Calculated properties

When V_W-mediated Al_W diffusion in body-centered cubic W (path: the lowest for long-range travel) is calculated with PBEsol, the barrier height for migration is 1.94 eV.
When a Mo vacancy (V_Mo) in Mo3Si (Pm-3n, no. 223) is calculated with RPBE (remark: the same calculation in r2SCAN missed its lab check on diffusion in compounds), the barrier height for migration is 1.27 eV and the Ea of diffusion including the defect formation energy, stoichiometric compound at 300 °C is 3.11 eV.
We ran HSE06 on He_i diffusion in B4 ZnO (path: the lowest for long-range travel along one line, charge 0) (remark: not checked against measurements) and found that its barrier height for migration is 0.91 eV, its migration volume (positive if pressure raises the barrier) is 1.8 Å³, its dE_m/dε for in-plane biaxial strain, (001) plane (ε > 0 in tension) is -70 meV/% and its strain coefficient of the migration energy under uniaxial tension along [100] is -20 meV/%.
We ran RPBE on r²SCAN geometries on Mo migration by the vacancy mechanism in Ru (P63/mmc) (on Ru's site, paired with a vacancy of Ru) (remark: not checked against measurements) and found that its 3D migration barrier is 2.13 eV, its peak energy of the highest impurity–vacancy exchange step, measured from the most strongly bound impurity–vacancy pair is 1.47 eV and its binding energy of the solute–vacancy pair (positive values mean binding) is 0.01 eV.
When Al on Ti's site paired with one Ti vacancy in Al2Ti (Cmmm) (with the a axis shorter than b) is calculated with PBEsol (remark: the same calculation in r2SCAN missed its lab check on diffusion in compounds), the migration energy along a is 2.30 eV, the diffusion activation energy Q along the a axis, defect formation plus migration, stoichiometric composition at 300 °C is 4.70 eV, the migration energy Em (∥ c) is 2.85 eV, the c-axis diffusion activation energy Q, E_f + Em, stoichiometric composition at 300 °C is 5.25 eV and the migration barrier along the c axis relative to the lowest metastable state on the path is 2.69 eV.
We ran HSE06 on r²SCAN geometries on Al diffusion via vacancies in Ta2C (P-3m1, no. 164) (on the Ta sublattice, in a pair with one Ta vacancy) (remark: not checked against measurements; a hybrid on so coarse a k-mesh is unreliable in a metal; activation energies built on it missed their lab check) and found that its migration barrier within the (001) plane is 3.68 eV.
When diffusion of the Al self-interstitial along the Σ9 (221)[1-10] symmetric tilt grain boundary in CsCl-type NiAl is calculated with r2SCAN (remark: not checked against measurements; the defect's lowest form includes an antisite, and might come apart), the energy barrier to migration along [1-10] is 1.06 eV, the energy barrier to migration along [11-4] is 2.27 eV, the lowest-direction migration energy relative to bulk is 0.68 eV and the migration barrier in the easiest direction minus the bulk's, plus the segregation energy is -4.38 eV.
We ran r2SCAN on Ru migration by the vacancy mechanism in ZrN (Fm-3m) (on Zr's site, paired with a vacancy of Zr) (remark: not checked against measurements; a lower path may be missing; activation energies built on it missed their lab check) and found that its 3D migration barrier is 2.70 eV and its peak energy of the highest impurity–vacancy exchange step, measured from the most strongly bound impurity–vacancy pair is 2.70 eV.
We ran RPBE on an adsorbed Si atom on Si-terminated PdSi(011) (MnP structure) (unreconstructed, termination with the lowest surface energy) (remark: the same calculation in r2SCAN missed its lab check on pure metals' adatoms; this ideal face wouldn't be stable in equilibrium) and found that its migration energy barrier in the [100] direction is 0.67 eV and its migration barrier perpendicular to [100] is 0.65 eV.
We ran RPBE on B_i diffusion in body-centered cubic Mo (path: the lowest for long-range travel) and found that its barrier height for migration is 1.21 eV.
We ran optB86b-vdW on r²SCAN geometries on Al diffusion via vacancies in TaN (P-6m2, no. 187) (on the N sublattice, in a pair with one N vacancy) (remark: not checked against measurements; an upper bound; activation energies built on it missed their lab check) and found that its migration barrier within the (001) plane is 3.76 eV, its upper bound on the migration barrier for three-dimensional diffusion is 5.59 eV and its peak energy of the highest impurity–vacancy exchange step, measured from the most strongly bound impurity–vacancy pair is 1.17 eV.
When Ga migration by the vacancy mechanism in MgO (Fm-3m) (path: the lowest for long-range travel, on Mg's site, paired with a vacancy of Mg, charge -1) is calculated with HSE06 (remark: not checked against measurements), the barrier height for migration is 2.05 eV.
We ran RPBE on r²SCAN geometries on Al diffusion via vacancies in TaB2 (P6/mmm, no. 191) (on the Ta sublattice, in a pair with one Ta vacancy) (remark: not checked against measurements; activation energies built on it missed their lab check) and found that its migration barrier within the (001) plane is 4.90 eV, its upper bound on the migration barrier for three-dimensional diffusion is 7.46 eV and its peak energy of the highest impurity–vacancy exchange step, measured from the most strongly bound impurity–vacancy pair is 1.19 eV.
We ran r2SCAN on Ge migration by the vacancy mechanism in beta-Ga2O3 (C2/m) (path: the lowest for long-range travel along one line, on Ga's site, paired with a vacancy of Ga, charge -2) (remark: not checked against measurements) and found that its barrier height for migration is 2.87 eV, its migration volume (positive if pressure raises the barrier) is -2.7 Å³, its dE_m/dε for in-plane biaxial strain, (001) plane (ε > 0 in tension) is -30 meV/% and its strain coefficient of the migration energy under uniaxial tension along [100] is 104 meV/%.
When Al vacancy in Al2Y (Fd-3m) is calculated with PBEsol (remark: the same calculation in r2SCAN missed its lab check on diffusion in compounds), the barrier height for migration is 0.81 eV and the Ea of diffusion including the defect formation energy, stoichiometric compound at 300 °C is 2.47 eV.
We ran r2SCAN on Co migration by the interstitial mechanism in C (Fd-3m) (path: the lowest for long-range travel, charge 0) and found that its barrier height for migration is 0.41 eV.
We ran r2SCAN on a Re vacancy (V_Re) in AlRe2 (I4/mmm, no. 139) (remark: this method missed its lab check on diffusion in compounds; the path's top is no true saddle, so the barrier is a little low) and found that its basal-plane migration energy is 2.20 eV, its Ea for diffusion in the a–b plane, formation energy included, stoichiometric material at 300 °C is 4.84 eV, its migration energy Em (∥ c) is 3.84 eV and its c-axis diffusion activation energy Q, E_f + Em, stoichiometric composition at 300 °C is 6.48 eV.
We ran optB86b-vdW on r²SCAN geometries on Ti_i diffusion in MoN (Pnma, no. 62) (axes b < c < a) (remark: not checked against measurements; the perfect host can distort, which makes this less sure) and found that its activation energy for migration in the [100] direction is 1.47 eV, its 3D migration barrier is 2.23 eV and its highest saddle-point energy along the Ti diffusion path relative to bulk Ti is 6.85 eV.
When diffusion of the Mo vacancy along the (211) twin boundary in C11b MoSi2 is calculated with PBEsol (remark: not checked against measurements), the energy barrier to migration along [1-20] is 3.17 eV, the energy barrier to migration along [21-5] is 3.17 eV, the lowest-direction migration energy relative to bulk is -2.45 eV and the migration barrier in the easiest direction minus the bulk's, plus the segregation energy is -3.03 eV.
When Ru_i diffusion in bixbyite In2O3 (path: the lowest for long-range travel, charge +2) is calculated with PBEsol (remark: a change of spin could lower the barrier; not checked against measurements), the barrier height for migration is 2.04 eV and the migration volume (positive if pressure raises the barrier) is 9.4 Å³.
When Mn migration by the interstitial mechanism in WN (Pm-3m) is calculated with optB86b-vdW on r²SCAN geometries (remark: not checked against measurements; a lower path may be missing), the 3D migration barrier is 5.45 eV and the highest saddle-point energy along the Mn diffusion path relative to bulk Mn is 5.38 eV.
When diffusion of the Al vacancy along the metastable form of the coincidence interface of Al3Sc(111) with N-terminated wurtzite AlN(000-1) (4:13 heterointerface supercell, azimuthal angle 13.9°, misfit strain of 3.2% and 3.2% accommodated in AlN) is calculated with r2SCAN (remark: this method missed its lab check; an idealized interface; the clean interface may be only metastable), the energy barrier to migration along [10-1] is 1.41 eV, the energy barrier to migration along [-12-1] is 1.41 eV, the lowest-direction migration energy relative to bulk is 0.36 eV and the migration barrier in the easiest direction minus the bulk's, plus the segregation energy is -0.81 eV.
We ran PBEsol on r²SCAN geometries on Al_i diffusion in HfN (Fm-3m, no. 225) (remark: not checked against measurements) and found that its 3D migration barrier is 2.02 eV, its highest saddle-point energy along the Al diffusion path relative to bulk Al is 11.41 eV, its energy of the true interstitial relative to the lowest-energy configuration, in which it occupies a host site is 0.10 eV and its activation energy for migration as a true interstitial, with no stop on a host atom's site is 1.92 eV.
We ran r2SCAN on S_i diffusion in wurtzite AlN (path: the lowest for long-range travel within one plane, charge -2) (remark: depends on the cell's size; not checked against measurements) and found that its barrier height for migration is 1.19 eV.